Computed values

According to SCAN0, Mg$_{3}$O$_{4}$Zn (space group C2/m) (+1.6% biaxial strain in the (010) plane, other dimensions held) has a calculated smallest direct gap of 6.483 eV.
At the DFT-LDA level, CuPt-ordered AsGa$_{2}$Sb (space group R3m) (-1.5% biaxial strain in the (0001) plane) shows a density of states within about 0.2 eV of the Fermi energy of 0.022 states/eV per atom, an E(ε) − E(0) of 5.048 meV per atom and a mean in-plane normal stress in the tension-positive convention of -2.225 GPa.
At the OFR2 level, CoLi$_{2}$O$_{2}$S$_{2}$Sr$_{2}$ (space group I4/mmm) (-0.75% uniaxial strain along [001]) shows a magnetic moment of 0.16 μ_B/atom.
According to r2SCAN meta-GGA, Ca$_{4}$F$_{4}$SSe (space group C2/m) has a ΔH$_{f}$ of -3.46 eV/atom.
At the PBEsol+DMFT level, AsTi (space group P6$_{3}$/mmc) shows a largest persistent d-electron local moment in the paramagnet of 0.110 μB, a maximum instantaneous local moment of a d shell of 1.617 μB and a quasiparticle mass enhancement of 1.202.
According to HSE06 hybrid DFT, Pd2CuSn4 (space group R-3m) (-1.6% biaxial strain in the (10-10) plane) has a mean atomic volume of 20.5 Å³/atom.
According to DFT (PBEsol), RbLiZrF6 (space group P312) (on the lattice of CsLiZrF6) has a static relative permittivity of 7.8.
According to DFT (PBEsol), Ba2Al7Sn (space group P-4m2) (remark: without LO-TO splitting) has an ω$_{max}$(Γ) of 347 cm-1.
At the r2SCAN meta-GGA level, Bi$_{2}$In$_{2}$Pb (space group C2/m) shows a mean atomic volume of 30.3 Å³/atom.
According to rev-vdW-DF2, fluorite-type Cl$_{2}$Sr (space group Fm$\bar{3}$m) (remark: without LO-TO splitting) has an ω$_{max}$(Γ) of 185 cm-1.
According to HSE06 hybrid DFT, AsCa$_{4}$OSb (space group I4mm) (-0.8% biaxial strain in the (100) plane) has a calculated smallest direct gap of 1.982 eV, an E(ε) − E(0) of 1.144 meV per atom and a mean in-plane normal stress in the tension-positive convention of -0.955 GPa.
At the r2SCAN meta-GGA level, MgZn2In2O6 (space group R3m) shows a m$_{e}$* of 0.23 m0.